First-principles data

compound; case; functional; remark; oxygen 1s core-level binding energy minus its mean value in the film without defects [eV]
melt-quenched amorphous InGaZnO4 (quench rate 270 K/ps); O atom (neighbours Zn at 1.89 Å (which has 4 O), Zn at 1.94 Å (4 O), Zn at 2.12 Å (5 O), In at 2.14 Å (5 O)), defect-free quenched configuration #4; r²SCAN ΔSCF; "not checked against measurements; a learned potential made the glass"; -0.37